Computed values

the cesium thallium arsenide Cs2TlAs in #11 was studied in GGA-PBEsol, where its E_f equals -0.35 eV/atom.

Within HSE06 hybrid DFT, Au_Ga in MAX-phase GaTi2N (1 in every 8 substituted) is found to have a ΔE_sub of 0.43 eV.

Within GGA-PBEsol, the (11-20) facet of NbZr3C2N2 in #187 (t_film = 6.3 Å) is found to have a density of states within about 0.2 eV of the Fermi energy of 0.573 states/eV per atom.

Within r2SCAN meta-GGA, the (0001) facet of Mn-Ni compound Mn3Ni in #194 (t_film = 3.9 Å) is found to have a vacuum work function of 5.15 eV.

O_N (next to 2 Hf and 4 Zr) in hafnium zirconium nitride Hf2Zr2N3 in #2 (1 in every 12 substituted) was studied in MACE-MPA-0 (machine-learned potential), where its ΔE_sub equals -1.49 eV.

A two-dimensional (2D) nanosheet of SbP in #160 (thickness of 5 layers) was studied in TASK (remark: doubtful), where its vacuum work function equals 3.23 eV.

The (11-20) surface of Ir3Zn in P-6m2 (4.1 Å film) was studied in GGA-PBEsol, where its surface energy γ equals 2.81 J m⁻².

Within vdW-DF2, the (001) facet of Mg-Pd-Sn compound Mg2PdSn2 in #141 (t_film = 19.6 Å) is found to have a density of states within about 0.2 eV of the Fermi energy of 0.365 states/eV per atom.

Within r2SCAN+SOC, the (11-20) facet of vanadium gold aluminum carbide V4AuAlC2 in #187 (t_film = 7.2 Å) is found to have a vacuum work function of 4.05 eV.

A two-dimensional (2D) nanosheet of alpha-TiCl3 (thickness of 2 layers) was studied in rev-vdW-DF2, where its vacuum work function equals 5.37 eV.

Within GGA-PBEsol, Sc_Ti (next to 4 Co, 4 Ru and 6 Ti) in Ti-Ru-Co-Cu compound Ti3RuCoCu in #99 (1 in every 12 substituted) is found to have a ΔE_sub of 0.18 eV.

Within r2SCAN meta-GGA, the Zr-Co-Au compound Zr3Co2Au in #123 is found to have a lattice parameter along the a axis of 3.193 Å, a c of 10.38 Å, a crystal density of 9.230 g cm⁻³, an average nearest-neighbor distance of 2.811 Å and an average bond length from Au to its 12 closest atoms of 3.056 Å.

Within GGA-PBEsol, the Hf-Au-Zn compound HfAu4Zn3 in #65 is found to have a 589 nm reflectivity of 68.39 %, a refractive index at a wavelength of 589 nm of 2.013, a k at 589 nm of 4.049, a refractive index at a wavelength of 193 nm of 1.248 and a k at 193 nm of 1.719.

Within N12, InV4C2Sb in #187 is found to have a density of states within about 0.4 eV of the Fermi energy of 0.825 states/eV per atom.

Within PET-MAD-S 1.6 (machine-learned potential), the cadmium beryllium mercury telluride CdBe2HgTe4 in #121 is found to have an elastic Debye temperature θD of 214.2 K.

BaBrI in #189 was studied in DFT-LDA, where its hole conductivity effective mass (directional harmonic mean) equals 0.701 m_e.